DFT results

r2SCAN run on CrPt12In3 (No. 123) finished: In 5p orbital occupancy per atom = 2.1, normalized first moment of the occupied In 5p projected density of states about E_F = -4.78 eV
r2SCAN run on Zr2Mn7 (No. 8) finished: nearest-neighbour Mn–Mn distance = 2.41 Å, shortest Zr–Mn distance = 2.88 Å
r2SCAN run on Ba2Zr2O5 (No. 74) finished: solar absorptance of an opaque sample = 82 %, visible light transmittance of a 10 nm film = 82 %, width of the photon-energy range with hyperbolic dispersion = 0.00 eV, average interband contribution to Im(ε) in the 800–2500 nm range = 4.4
r2SCAN run on TlSeO4 (R32) finished: calculated E_g (direct) = 2.62 eV, calculated band gap including spin-orbit coupling = 2.13 eV
r2SCAN run on TmIr3B2 (No. 191) finished: shortest Ir–B distance = 2.21 Å, nearest-neighbour Tm–Tm distance = 3.11 Å
r2SCAN run on Sc2Pt4GeSi (No. 38) finished: ε_1 at 633 nm = 15, Im(ε) at 633 nm = 21
HSE06 run on KZnSbS3 (No. 11) finished: calculated energy gap = 2.59 eV
r2SCAN run on ScCoPdSn (No. 216) finished: ⟨V_Bader⟩(Sc) = 10.5 Å3, ⟨V_Bader⟩(Co) = 15.6 Å3, ⟨V_Bader⟩(Pd) = 20.2 Å3, ⟨V_Bader⟩(Sn) = 20.0 Å3
r2SCAN+rVV10 run on C10H12N2O2 (P-1) finished: Pugh's ratio B/G = 2.22, P-wave velocity V_P = 3.92 km/s, S-wave velocity V_S = 2.08 km/s, average sound velocity = 2.33 km/s, Debye characteristic temperature = 339 K, minimum lattice contribution to the thermal conductivity = 1.1 W m-1 K-1
r2SCAN run on Sr2Rh3IrGa4 (No. 115) finished: imaginary part of the dielectric constant due to interband transitions at 3 eV = 9.0, imaginary part of the dielectric constant due to interband transitions at 5 eV = 3.9
r2SCAN run on SrNiZn3 (No. 221) finished: Sr-site V_zz = 0.00 ×10²¹ V/m², Ni-site V_zz = 0.00 ×10²¹ V/m², Zn-site V_zz = -11.5 ×10²¹ V/m², asymmetry parameter η of the Zn EFG tensor = 0.00, absolute value of the nuclear quadrupole coupling constant of zinc = 33.9 MHz, position of the highest-frequency peak in the zinc NQR spectrum = 10.2 MHz
r2SCAN run on MnCo3 (No. 123) finished: imaginary part of the dielectric constant due to interband transitions at 0.5 eV = 34, imaginary part of the dielectric constant due to interband transitions at 0.75 eV = 26, imaginary part of the dielectric constant due to interband transitions at 1 eV = 30, imaginary part of the dielectric constant due to interband transitions at 1.25 eV = 30, imaginary part of the dielectric constant due to interband transitions at 1.5 eV = 27, imaginary part of the dielectric constant due to interband transitions at 2 eV = 22
r2SCAN run on Ca2Zn5Si3 (P-4m2) finished: unscreened plasma frequency = 5.04 eV, rms Fermi velocity ⟨v_F²⟩^(1/2) = 7.45 ×10⁵ m/s, interconnect figure of merit ρλ = 15.9 ×10⁻¹⁶ Ω m², lowest plasma frequency ω_p = 2.31 eV, maximum Drude plasma frequency = 5.96 eV, resistivity–mean free path product along the best axis = 11.8 ×10⁻¹⁶ Ω m²
r2SCAN run on RbCuCoSe3 (P21/m) finished: imaginary part of the dielectric constant due to interband transitions at 3 eV = 4.2, imaginary part of the dielectric constant due to interband transitions at 5 eV = 4.8
r2SCAN+rVV10 run on DyNpPo4 (No. 44) finished: magnitude of the Np spin magnetic moment with spin-orbit coupling, excluding 4f moments = 3.55 μB, net spin magnetic moment with spin-orbit coupling, excluding 4f moments = 3.57 μB per formula unit
r2SCAN+U run on TlCoInF6 (No. 12) finished: shortest Co–F distance = 1.97 Å, shortest In–F distance = 2.07 Å, shortest Tl–F distance = 2.51 Å
r2SCAN shifted to the HSE06 gap run on CsKPdH2 (I4mm) finished: ordinary index n_o at 589 nm (E ⊥ c) = 3.31, refractive index n in the crystallographic c direction at λ = 589 nm = 2.07
r2SCAN run on TlYV2O8 (I-4m2) finished: electron band mass = 1.50 m₀
r2SCAN+U run on MgMn2(PO4)2 (No. 5) finished: electron band mass = 0.52 m₀
r2SCAN+rVV10 run on Fr2InAmI6 (No. 225) finished: E_f = -1.34 eV per atom
r2SCAN+rVV10 run on C16H15ClN2OS (P-1) finished: O-site V_zz = -15.1 ×10²¹ V/m², asymmetry parameter η of the O EFG tensor = 0.16, absolute value of the nuclear quadrupole coupling constant of oxygen = 9.35 MHz, position of the highest-frequency peak in the oxygen NQR spectrum = 2.79 MHz, S-site V_zz = 20.1 ×10²¹ V/m², asymmetry parameter η of the S EFG tensor = 0.80
r2SCAN+U run on MnO2 (No. 84) finished: second-order elastic constant C16 = -9.1 GPa
r2SCAN run on Ti2Au3 (P4/nmm) finished: g(E_F) = 0.43 per eV per atom
r2SCAN+rVV10 run on C10H6N2O4Se2 (P21/c) finished: N 2p orbital occupancy per atom = 2.9, centroid of the occupied N 2p PDOS (E_VBM = 0) = -5.37 eV, Se 4p orbital occupancy per atom = 3.7, centroid of the occupied Se 4p PDOS (E_VBM = 0) = -3.69 eV
r2SCAN+rVV10 shifted to the HSE06 gap run on PmPaSe4 (No. 12) (remark: 4f levels left out) finished: calculated E_onset − E_g = 0.36 eV, direct absorption onset at α = 10 μm⁻¹ = 2.66 eV, α_dir(589 nm) = 0.38 per μm, ideal PCE at 0.5 μm absorber thickness (direct transitions only) = 15.8 %
r2SCAN run on Ba2In2O5 (I-42m) finished: electron effective mass in the ab plane = 0.37 m₀, effective mass of electrons along the crystallographic c axis = 0.42 m₀
r2SCAN run on ZrFe4Rh (No. 216) (remark: metallic, and in good metals electrons carry most of the heat) finished: Pugh's ratio B/G = 2.17, P-wave velocity V_P = 5.77 km/s, S-wave velocity V_S = 3.09 km/s, average sound velocity = 3.45 km/s, Debye characteristic temperature = 428 K, minimum lattice contribution to the thermal conductivity = 1.2 W m-1 K-1
r2SCAN run on Na3CoCr3Se8 (No. 166) finished: J_s = 0.30 T, electron spin polarisation at ε_F = 43 %
r2SCAN+rVV10 run on V2P4S13 (No. 2) finished: bulk elastic modulus = 18 GPa
r2SCAN run on RhZnIn2 (No. 194) finished: ⟨V_Bader⟩(Rh) = 19.9 Å3, ⟨V_Bader⟩(Zn) = 14.8 Å3, ⟨V_Bader⟩(In) = 19.2 Å3
r2SCAN run on Pd5Al6 (No. 71) finished: reflectivity (450 nm) = 32 %, reflectivity (550 nm) = 59 %, reflectivity (633 nm) = 74 %, reflectivity (650 nm) = 75 %
r2SCAN run on Cu2PdSe3 (C2/m) finished: CIELAB lightness L* = 75, CIELAB a* = 5, b* (CIELAB color) = 9, CIE 1976 a,b chroma = 10